Formula, System, Method, Remark, Alloy formation energy referenced to the corresponding Hf2SnS6 and Hf2SnO6 sheets [meV atom⁻¹]
SnHf2S3O3, free-standing 2D crystal, PBE, doubtful: it includes the strain energy of another functional's geometry, -28.85
SnHf2SO5, free-standing 2D crystal, MACE-MPA-0+D3(BJ) (machine-learned potential), -, 78.09